Calculated properties

monoclinic Fe₂O₉S₂ (No. 12) was studied in r2SCAN+U, where its net spin moment equals 0.0 μB/atom.
tetragonal Ta₅Ga₃ intermetallic (No. 140) was studied in DFT (r2SCAN), where its net spin moment equals 0.0 μB/atom.
hexagonal Zr₅Sn₃O (zirconium tin oxide) (No. 193) was studied in DFT (PBEsol), where its net spin moment equals 0.0 μB/atom.
trigonal Ba₂TeCl₂ (No. 164) was studied in DFT (r2SCAN), where its net spin moment equals 0.0 μB/atom.